optPBE-vdW predicts that a GaPd₂Ba(11-20) slab (space group R-3m, rhombohedral) (6.6 Å slab) (remark: doubtful: it includes the strain energy of another functional's geometry) has a surface energy of 0.83 J/m2.

r2SCAN predicts that a Mg₃SeTe₂(010) slab (space group Cc, monoclinic) (6.7 Å slab) has a surface energy of 0.46 J/m2.

HISS gives a BiSb₃Te₆(010) slab (space group P2₁/m, monoclinic) (4.3 Å slab) (remark: doubtful: it includes the strain energy of another functional's geometry) a surface energy of 0.11 J/m2.

r2SCAN gives a Ga₅N₂As₂Sb(11-20) slab (space group R3m, rhombohedral) (7.4 Å slab) a surface energy of -0.05 J/m2.

r2SCAN gives a Ta₂ZrSi₂(101) slab (space group P4/mbm, tetragonal) (9.3 Å slab) a surface energy of 2.69 J/m2.

HSE06 gives the (10-10) surface of MgNi2In (space group P63/mmc) (11.1 Å film) (remark: doubtful: it includes the strain energy of another functional's geometry) a surface energy of 1.66 J/m2.

PBEsol predicts that a Zn₂ZrMg(110) slab (space group Fm-3m, cubic) (11.5 Å slab) has a surface energy of 1.35 J/m2.

r2SCAN gives the (100) surface of KInTe2 (space group I4/mcm) (4.3 Å film) a surface energy of 0.20 J/m2.